formula; symmetry; theory; Sommerfeld constant γ [mJ/(mol K²)]
LuRhH3; Pm-3m; PBEsol with the coupling to phonons; 5.69